monoclinic hafnium oxide in P21/c, Si_Hf-Y_Hf pair, charge -1, C1 symmetry, local vibrational mode: the 2nd highest of 3, mainly a stretch of O-Si by RPBE at r²SCAN's lattice (remark: its lab check passed, but had no case like this; the structure may be metastable in r2SCAN) => harmonic wavenumber 853 cm-1
HCHO adsorbed on the W(110) surface by rev-vdW-DF2 => shortest bond from adsorbate C to surface W 2.26 Å, shortest bond from adsorbate H to surface W 2.10 Å, shortest bond from adsorbate O to surface W 2.08 Å, longest C-H bond length within the adsorbate 1.15 Å, C-O bond length within the adsorbate 1.46 Å